Simulation summary

chlorine-passivated (2×1) reconstruction of the silicon (001) surface, outside the reaction site, reaction H2Se(g) → SeH* + H* (dissociative adsorption) at the two atoms of one dimer (bare Si and bare Si), in-plane supercell area 2.36 nm² / r²SCAN+rVV10 / Se–Si distance for the bond formed in the reaction, in the product 2.28 angstrom / H–Si distance for the bond formed in the reaction, in the product 1.49 angstrom